{"compound": "Ti3GeO8", "space_group": "C222, orthorhombic", "method": "r²SCAN+U", "shear elastic modulus [GPa]": 69, "Young's modulus of elasticity [GPa]": 185}
{"compound": "AlTa7N8", "space_group": "Fm-3m, cubic", "method": "r2SCAN meta-GGA", "net spin moment [μB/atom]": 0.0}
{"compound": "MgZr(BO3)2", "space_group": "R-3, rhombohedral", "method": "diffusion Monte Carlo on cohesion (with LDA's fixed nodes, against r²SCAN)", "ΔE_coh (DMC − DFT) [eV per atom]": 0.02}
{"compound": "α-rubidium azide", "method": "r²SCAN+rVV10", "volume [Å3/atom]": 18}